Calculated properties

Tl2SCl4Br2 (I4/mmm) | LDA | formation enthalpy: -0.74 eV per atom
Ge2S3Te (P3m1) | r2SCAN+rVV10 | formation enthalpy: -0.20 eV per atom